First-principles data

[r²SCAN] BaGdCuTe₃ in #63: E_f = -1.47 eV atom⁻¹
[r²SCAN] Na₅GaF₈ in #65: E_f = -2.97 eV atom⁻¹